{"compound": "Ba2Au5Ga", "system": "(100)-oriented film, about 10 Å thick (on the ordered crystal's own axes), with Cu for the outermost Au", "method": "HSE06", "calculated electronic band gap [eV]": 0.00}
{"compound": "tetragonal ordered Cd0.2Hg0.8S0.4Se0.6", "space_group": "I-4m2", "method": "MN15", "calculated electronic band gap [eV]": 1.08}
{"compound": "orthorhombic Ga6Al2PNAs6", "space_group": "Amm2", "method": "PBEsol", "calculated electronic band gap [eV]": 0.00}
{"compound": "Zr6VGa2", "system": "(10-10) film, about 13 Å thick (on the ordered crystal's own axes), with Sn for the outermost Ga", "method": "HISS", "calculated electronic band gap [eV]": 0.00}